{"formula": "free-standing (001) slab of polar orthorhombic (Pca21) HfO₂ with 8 cation layers", "case": "c-axis polarization, 26 Å² cell, 2 H₂O added to each surface, 1 H⁺ relocated from the positively poled to the negatively poled surface", "xc": "r2SCAN+rVV10", "remark": "not checked against measurements", "distance between cation planes 1 and 2, counting from the positively polarised side [Å]": 2.514, "distance between cation planes 2 and 3, counting from the positively polarised side [Å]": 2.504, "distance between cation planes 3 and 4, counting from the positively polarised side [Å]": 2.512, "distance between cation planes 4 and 5, counting from the positively polarised side [Å]": 2.513, "distance between cation planes 5 and 6, counting from the positively polarised side [Å]": 2.513, "distance between cation planes 6 and 7, counting from the positively polarised side [Å]": 2.521}
{"formula": "wurtzite GaN", "sg": "P63mc", "case": "Mn on Ga's site, charge 0, spin 2, about C3v symmetry, nucleus: Ga with 4 N at 1.93 to 1.96 Å, 3.19 Å from the atom with the most spin, mean of 6 alike", "xc": "HSE06", "remark": "the isotropic part lacks core polarization", "isotropic hyperfine parameter a(⁶⁹Ga) [MHz]": 12.8, "b(⁶⁹Ga) (axial hf term, A∥ = a + 2b) [MHz]": 0.89}